According to rev-vdW-DF2, CH<sub>3</sub>N* dissociation to CH<sub>2</sub>N* + H* over the hexagonal MoSi<sub>2</sub>(10-11) surface with Si termination has a C–H distance in the transition state, breaking bond of 1.53 Å, an imaginary frequency of the transition state (magnitude, rigid slab) of 836 cm⁻¹, a net atomic Bader charges summed over the adsorbate in the transition state of -1.26 e and a zero-point energy correction to the forward activation energy of -0.17 eV. According to r2SCAN ΔSCF on r2SCAN+rVV10 geometries, a Hf atom (in C8H20HfN2; bonded to 2 N, and to 2 O of the surface) of the adsorbed product of the step O-H* + O-Hf(NEt2)3* → (O)2Hf(NEt2)2* + HNEt2 (earlier: Hf(NEt2)4 binds at O-H and loses NEt2 as HNEt2) on amorphous SiO2 with 4.1 OH per nm² (coverage 0.69 per nm²) (remark: its lab check passed, but had no case like this; one small patch, and a learned potential made the glass; the surface is metastable, as it has a lower form; its calibration, in a metal, may not carry over; the product may have lower forms; less sure for a transition metal in a compound) has a binding energy E<sub>b</sub> of the hafnium 4f7/2 level with respect to the vacuum level of the surface without adsorbates (calibrated to one measured line) of 21.02 eV. At the rev-vdW-DF2 level, the *Ta(CH<sub>3</sub>)<sub>3</sub>Cl<sub>2</sub> + *H → *Ta(CH<sub>3</sub>)<sub>2</sub>Cl<sub>2</sub> + *CH<sub>4</sub> step over N-terminated ε-phase TaN(10-11) (remark: a lower path, on which other bonds change too, may exist; a much lower path may exist) shows a Ta–C distance in the transition state, breaking bond of 2.34 Å, a transition-state C–H distance for the bond being formed of 1.51 Å, an imaginary frequency of the transition state (magnitude, rigid slab) of 969 cm⁻¹, a net atomic Bader charges summed over the adsorbate in the transition state of -0.49 e and a zero-point energy correction to the forward activation energy of -0.03 eV. At the r2SCAN + defect scattering theory level, the Ni self-interstitial (Ni<sub>i</sub>) in AlNi (Pm-3m) (remark: not checked against measurements; a host atom left its site as it relaxed) shows a dilute-limit defect resistivity per at.% of 10.0 μΩ cm per at.%. At the r2SCAN+rVV10 level, MoCl5 adsorbed on a full inhibitor layer of trimethoxy(propyl)silane (bound by Si(nPr)(OMe)3 → SiC5H13O2* + CH3O*; 1.3 per nm²) on clean (001) surface of C54-type TiSi<sub>2</sub> (1.57 nm² cell) (remark: the inhibitors move aside, over an unknown barrier; the slab has a lower form) shows a nearest-neighbour distance from the molecule's Cl to surface Ti of 2.51 Å, a nearest-neighbour distance from the molecule's Mo to surface Si of 2.53 Å and a vertical distance of the precursor's Mo above the undisturbed layer's highest heavy atom of -1.9 Å. At the ωB97M-V//ωB97X-D3(BJ) level, the gas-phase dissociative electron attachment e⁻ + Mo(NtBu)F2 → Mo(NtBu)F⁻ + F (remark: not checked against measurements) shows a thermodynamic threshold energy at 0 K of 4.15 eV. At the transition-state theory on r2SCAN+rVV10 level, one Xe atom in organosilicate glass (SiCOH) with 25% of its bridges as Si-CH<sub>2</sub>-Si (Si<sub>32</sub>C<sub>16</sub>O<sub>48</sub>H<sub>32</sub> model) (at one cell's bottleneck, in a ring of 8 Si, 2 C and 6 O atoms, centred 1.61 Å from the nearest atom of the undisturbed glass, closest contact Xe to O 2.93 Å) (remark: not checked against measurements; the glass is a bond-switching model; uncertain by an order of magnitude or more; a real film may be far more permeable) shows a log10 permeability coefficient (mol m⁻¹ s⁻¹ Pa⁻¹) for that cell at 200 °C, dilute gas of -29.4 and a log10 permeability coefficient (mol m⁻¹ s⁻¹ Pa⁻¹) for that cell at 400 °C, dilute gas of -24.9. According to harmonic transition-state theory on RPBE//rev-vdW-DF2, *CH<sub>3</sub>C(CH)C(CH<sub>2</sub>)CH<sub>3</sub> → *CH<sub>3</sub>C(CH)C(CH)CH<sub>3</sub> + *H over Ru(10-11) has a 200 °C forward rate constant, log10(k/s⁻¹) of 10.8, a 300 °C forward rate constant, log10(k/s⁻¹) of 11.2, a 400 °C forward rate constant, log10(k/s⁻¹) of 11.5 and a log10 of the reverse rate constant in s⁻¹ at 300 °C, per site at unit coverages of 5.7.